{"compound": "free-standing (010) slab of antipolar orthorhombic (Pbca) ZrO2 with 6 cation layers", "system": "indexed on a 10.1 × 5.3 × 5.1 Å cell, with 2 × (O replaced by NH) on each face per 51 Å² cell", "method": "r²SCAN+rVV10", "remark": "not checked against measurements", "cation layer 1–2 spacing change vs. bulk (layer 1 at surface, avg. of both sides) [%]": -6.3, "cation layer 2–3 spacing change vs. bulk (layer 1 at surface, avg. of both sides) [%]": 0.6, "cation layer 3–4 spacing change vs. bulk (layer 1 at surface, avg. of both sides) [%]": 0.2}